At the r2SCAN+rVV10 level, Ge₂₃Sb₁₅Te₅₃S₉ glass (at.%) (remark: a learned potential made the glass) shows a density of 5.351 g/cm³, a Young's modulus of 22.1 GPa, a mean coordination of 2.75, a mean bond length of 2.705 Å and a formation energy of -0.00129 eV/atom.

According to r2SCAN+rVV10, Al₀.₄₃Ba₀.₃₂Si₀.₂₅O₁.₁₄N₀.₂₂ glass (remark: a learned potential made the glass) has a density of 3.918 g/cm³, a Young's modulus of 76.1 GPa, a mean coordination of the cations of 5.07, a mean bond length of 2.230 Å and a formation energy of -2.88 eV/atom.

At the a learned potential level, amorphous Sb24As12Ge11.5Se52.5 shows a density of 4.815 g/cm³, a number density of 32.94 atoms/nm³ and a mean coordination of 2.701.

At the r2SCAN+rVV10 level, amorphous Al70Si30 oxynitride with 30% N (remark: a learned potential made the glass) shows a density of 3.032 g/cm³, a Young's modulus of 163 GPa, a mean coordination of the cations of 4.27, a mean bond length of 1.789 Å and a formation energy of -2.51 eV/atom.